Crystal  Space group  System  Method  Remark  Result
bulk solid phase of MgCl<sub>2</sub>  R-3m  etch reaction MgCl2(s) + Htfac(g) → MgCl(tfac)(g) + HCl(g) (tfac = trifluoroacetylacetonate)  ωB97M-V//r2SCAN+rVV10  only r2SCAN+rVV10 has a lab check's verdict  overall reaction energy per removed atom 2.01 eV
amorphous 2:1:3 indium-gallium-zinc oxide  -  In atom (bonded to 5 O; 3.15 Å from the defect) at an O vacancy holding two H (charge 0; as two H on metals; the missing O was bonded to 3 In and 1 Zn; nearest metals In at 2.0 Å, In at 2.1 Å, Zn at 2.5 Å, In at 2.6 Å and Zn at 3.2 Å)  DFT (r2SCAN)  not checked against measurements; a learned potential made the glass; with the core hole its sign may differ  In 1s binding energy shift in the initial-state approximation, relative to the In mean in the pristine film 0.39 eV; ΔE<sub>B</sub>(In 1s, initial state) with respect to the same site in the defect-free cell 0.15 eV
Ir(111) with 0.25 ML of O in fcc hollows, (2×2)  -  band of the C-C stretch of CH3 bonded to C (mixed with the rock of CH3 bonded to C; bend of CH bonded to two C and Ru; one mode per cell) at the reacting site after the step Ru(EtCp)2 → C14H17Ru* + H* (Ru(EtCp)2 dissociates at a C-H bond of an ethyl's CH3), in-plane cell area of 1.0 nm²  r2SCAN+rVV10  the product may have lower forms  d<sub>avg</sub> of the bonds involved in the stretching mode 1.522 Å; k<sub>∥</sub> (Cartesian, interatomic, along the bond) 18.4 eV/Å²; band composition (share of the assigned motion) 37 %
CH<sub>3</sub>OH* + O* → CH<sub>3</sub>O* + OH* over Mo(110) at an O precoverage of 6.2 per nm²  -  in-plane cell area 1.12 nm²  r2SCAN+rVV10//rev-vdW-DF2  the same calculation in rev-vdW-DF2 missed its lab check on clean surfaces' barriers  ΔE‡ from the separately adsorbed reactants 0.41 eV; reverse reaction barrier with respect to separately adsorbed products 1.03 eV; transition-state energy relative to that on the clean surface, both referenced to the gas phase 0.49 eV